Crystal, Space group, Theory, Mean distance from Ti to its 10 nearest neighbours [Å], Mean distance from W to its 10 nearest neighbours [Å]
Hf2Ni2Si6TiW, "Cm, monoclinic", r2SCAN, 2.606, 2.597